transition-state theory on optB88-vdW//r²SCAN+rVV10 predicts that the reaction O-H* + Ru(EtCp)2 → O-Ru(EtCp)* + EtCpH (Ru(EtCp)2 = bis(ethylcyclopentadienyl)ruthenium) at a full inhibitor layer of benzotriazole (bound by benzotriazole + OH* → C6H4N3* + H2O; 2.1 per nm²), less one molecule per cell, on amorphous SiO2 with 4.1×10¹⁴ OH/cm² (10 Pa gas pressure, 1.45 nm² cell) (remark: not checked against measurements; one patch of a glass that a learned potential made; the reference layer relaxed to a lower form; the slab has a lower form; with estimated vibrations) has an Arrhenius Ea of the reaction from the adsorbed state at 250 °C of 1.55 eV, a log10 of the surface reaction rate constant relative to the adsorbed state, k in s⁻¹, T = 250 °C of -1.3, a log kb (base 10, backward reaction, s⁻¹) at 250 °C of 6.5, an Arrhenius activation energy for desorption of the gaseous product at 250 °C of 1.39 eV, a log10[k_des(product) (s⁻¹)] at 250 °C of 1.7 and a log10 of the site-normalized forward reaction rate in s⁻¹ at 250 °C, treating the reaction as irreversible of -5.3.